DFT results

* E-phase TiNiSi (100), Ni termination above Si and, on the other side, Ti termination above Ti: r2SCAN γ_avg 2.75 J/m², azimuthally averaged mean surface stress (tensile > 0) 1.6 N/m